| Crystal | Symmetry | Theory | Result |
|---|---|---|---|
| rhombohedral Zr3Hf2N | R-3m, No. 166 | DFT (r2SCAN) | calculated E_gap 0.00 eV |
| monoclinic AlGaO3 | C2/m, No. 12 | DFT (r2SCAN) | average volume per atom 9.8 Å³/atom |